- LaNbRuGe2 (I-4m2): r²SCAN avg. Im ε_inter for λ from 800 to 2500 nm 29
- Ca3Mg7Cu4 (C2/m): r²SCAN mean net atomic charge of Ca from Bader analysis 1.33 e, mean net atomic charge of Mg from Bader analysis 1.04 e, mean net atomic charge of Cu from Bader analysis -2.82 e
- CsPuVS₄ (P2₁/m, no. 11): r2SCAN+rVV10 electric field gradient (EFG) V_zz at cesium nuclei 5.86 ×10²¹ V/m², EFG asymmetry parameter η at the Cs site 0.75, magnitude of the Cs quadrupole coupling constant 0.486 MHz, highest Cs NQR frequency 0.098 MHz, electric field gradient (EFG) V_zz at vanadium nuclei 2.70 ×10²¹ V/m², EFG asymmetry parameter η at the V site 0.88
- CaBi₂S₄ (Cmcm, no. 63): r2SCAN+rVV10 shifted to the HSE06 gap refractive index at 589 nm for light polarized along a 4.22, n_b(589 nm) 3.86, index of refraction along c at a wavelength of 589 nm 3.64
- SrAuScS₃ (P2₁/m, no. 11): r²SCAN formation energy per atom -1.69 eV/atom
- Mn₃Pt₄Al (I4/mmm, no. 139): r²SCAN net magnetic moment μ 0.00 Bohr magnetons per atom
- Tl2LaMnBr8 (P-1): r2SCAN+U+rVV10 electron occupation of the 6s subshell per thallium atom 1.9, band center ε_6s − E_VBM of occupied Tl states -3.42 eV, electron occupation of the 6p subshell per thallium atom 0.8, electron occupation of the 5d subshell per lanthanum atom 1.6, electron occupation of the 4f subshell per lanthanum atom 0.2, band center ε_4f − E_VBM of occupied La states -1.27 eV
- NaCuHfTeSe₂ (Cmcm, no. 63): r²SCAN formation energy per atom -1.08 eV/atom
- V₄ZnGaN₂ (P6̄m2, no. 187): r²SCAN resistivity × MFP, worst axis 80.4 ×10⁻¹⁶ Ω m²
- Ti₅Ir₆Zn (Immm, no. 71): r²SCAN resistivity × MFP, worst axis 27.6 ×10⁻¹⁶ Ω m²
- Ni5Pd (Pmmn): r²SCAN net magnetic moment μ 0.70 Bohr magnetons per atom
- CaIr₄As₁₂ (Im3̄, no. 204): r²SCAN electron occupation of the 5d subshell per iridium atom 7.8, occupied Ir 5d band center relative to the Fermi level -4.29 eV, electron occupation of the 4s subshell per arsenic atom 1.7, occupied As 4s band center relative to the Fermi level -12.21 eV, electron occupation of the 4p subshell per arsenic atom 3.4, occupied As 4p band center relative to the Fermi level -4.78 eV
- Ti₄TaN₄ (I4/m, no. 87): r²SCAN absorption cross section per unit volume of a small sphere in water from 400 to 700 nm 18 μm²/μm³, absorption cross section per unit volume of a small sphere in water from 700 to 1350 nm 3.7 μm²/μm³
- C2H10ClN2O2P (P21): r2SCAN+rVV10 distance between the nearest hydrogen and nitrogen atoms 1.04 Å, distance between the nearest carbon and hydrogen atoms 1.09 Å, distance between the nearest phosphorus and oxygen atoms 1.50 Å, distance between the nearest hydrogen and chlorine atoms 2.17 Å
- Sr₂Pd₂Ge (C2/c, no. 15): r²SCAN electron occupation of the 4d subshell per palladium atom 9.5, occupied Pd 4d band center relative to the Fermi level -3.14 eV, electron occupation of the 4s subshell per germanium atom 1.6, occupied Ge 4s band center relative to the Fermi level -8.47 eV, electron occupation of the 4p subshell per germanium atom 3.4, occupied Ge 4p band center relative to the Fermi level -2.60 eV
- Cs2NaAlSb2 (Ibam): r2SCAN+rVV10 electron effective mass along the c axis 0.37 m₀, a-axis electron effective mass 0.49 m₀, m_e*[010] 1.9 m₀
- Sc₂Au₃Zn (P3̄m1, no. 164): r²SCAN perceptual lightness L* 75, CIELAB a* 8, colour coordinate b* 9, CIELAB chroma C* 12
- Cu₃Co₄O₁₂ (Im3̄, no. 204): r2SCAN+U electron occupation of the 3d subshell per copper atom 9.0, occupied Cu 3d band center relative to the Fermi level -3.41 eV, electron occupation of the 3d subshell per cobalt atom 7.0, occupied Co 3d band center relative to the Fermi level -3.29 eV, electron occupation of the 2p subshell per oxygen atom 4.9, occupied O 2p band center relative to the Fermi level -3.84 eV
- Y₃WAl₃Ge₂ (P6̄2m, no. 189): r²SCAN (remark: metallic, and in good metals electrons carry most of the heat) Pugh's ratio B/G 1.45, longitudinal wave speed c_L 5.41 km/s, sound velocity v_T (shear mode) 3.24 km/s, Debye velocity 3.59 km/s, Debye temp. 391 K, amorphous limit of the lattice thermal conductivity 0.89 W/(m K)
- Zr6Zn23As (Fm-3m): r²SCAN absorption cross section per unit volume of a small sphere in water from 400 to 700 nm 12 μm²/μm³, absorption cross section per unit volume of a small sphere in water from 700 to 1350 nm 4.7 μm²/μm³
- Ti₂Nb₄Zn₃C₃ (C2/c, no. 15): r²SCAN formation energy per atom -0.50 eV/atom
- Fr₂HoAgBr₆ (Fm3̄m, no. 225): r2SCAN+rVV10 shifted to the HSE06 gap (remark: 4f levels left out) static index of refraction (electronic only) 1.88, electronic contribution to the dielectric constant 3.52, index of refraction at 589 nm 1.92, Abbe number 29, photon energy at which the direct absorption coefficient reaches 1 μm⁻¹ 4.97 eV, theoretical absorption edge offset above E_g 0.49 eV
- Cs₂CoPd₂S₄ (Fmmm, no. 69): r2SCAN+rVV10 distance between the nearest cobalt and sulfur atoms 2.22 Å, distance between the nearest palladium and sulfur atoms 2.36 Å, distance between the nearest cesium and sulfur atoms 3.56 Å
- Cs₄Ga₂S₅ (P1̄, no. 2): r2SCAN+rVV10 band center ε_3p − E_VBM of occupied S states -1.34 eV
- SrPt₈P₂ (C2/m, no. 12): r²SCAN bulk modulus 190 GPa
- Ca2Pd3GaAl4 (P-4m2): r²SCAN formation energy per atom -0.70 eV/atom
- Hf4Al11Si (Pmmm): r²SCAN bare Drude plasma energy 4.52 eV, minimum principal-axis bare plasma energy ħω_p,min 3.46 eV, lowest plasmon energy ħω_pl 16.90 eV, −ε_1/ε_2 at 633 nm 0.00, absorptance averaged over the solar spectrum in the opaque limit 40 %, luminous transmittance T_lum for a 10 nm thin film 16 %
- Sr5Sn2 (Ibam), 119Sn Mössbauer spectrum: r²SCAN Sn Mössbauer isomer shift with respect to CaSnO₃ or SnO₂ 1.84 mm/s, quadrupolar splitting for Sn 0.29 mm/s, electric field gradient (EFG) V_zz at tin nuclei -3.40 ×10²¹ V/m², EFG asymmetry parameter η at the Sn site 0.50
- YFe₄Si₂ (Pnnm, no. 58): r²SCAN (remark: metallic, and in good metals electrons carry most of the heat) Pugh's ratio B/G 1.78, longitudinal wave speed c_L 6.20 km/s, sound velocity v_T (shear mode) 3.51 km/s, Debye velocity 3.91 km/s, Debye temp. 480 K, amorphous limit of the lattice thermal conductivity 1.3 W/(m K)
- Sr₃LaNi₂O₈ (Amm2, no. 38): r2SCAN+U electric field gradient (EFG) V_zz at lanthanum nuclei -7.38 ×10²¹ V/m², EFG asymmetry parameter η at the La site 0.13, magnitude of the La quadrupole coupling constant 36.8 MHz, highest La NQR frequency 7.86 MHz
- C20H22N8Pd (P-1): r2SCAN+rVV10 distance between the nearest carbon and hydrogen atoms 1.08 Å, distance between the nearest carbon and nitrogen atoms 1.34 Å, nearest-neighbour spacing d(N–N) 1.34 Å, distance between the nearest palladium and nitrogen atoms 2.00 Å
- ScMoMn4 (F-43m): r²SCAN nearest-neighbour spacing d(Mn–Mn) 2.51 Å, distance between the nearest molybdenum and manganese atoms 2.95 Å, distance between the nearest scandium and manganese atoms 2.95 Å